When an In atom (neighbours O at 2.06, 2.08, 2.10 and 2.23 Å; nearest metal Zn at 3.00 Å; 2.46 Å from the defect) at an O vacancy holding two H (charge +1; as H2; the missing O was bonded to 2 In, 1 Ga and 1 Zn; nearest metals Zn at 2.2 Å, Ga at 2.3 Å, In at 2.6 Å, In at 2.6 Å and Ga at 3.2 Å) in low-density amorphous structure of InGaZnO₄ at 4.75 grams per cubic centimetre is calculated with DFT-r2SCAN (remark: not checked against measurements; a learned potential made the glass; this method's Ga and In couplings were 30 to 70% too small in two measured radicals; the isotropic part lacks core polarization; this form is never the stable one in HSE06), the isotropic ¹¹⁵In hyperfine coupling is 149 MHz, the principal ¹¹⁵In hyperfine value (smallest in size) is 141 MHz, the principal ¹¹⁵In hyperfine value (middle in size) is 143 MHz and the principal ¹¹⁵In hyperfine value (largest in size) is 162 MHz.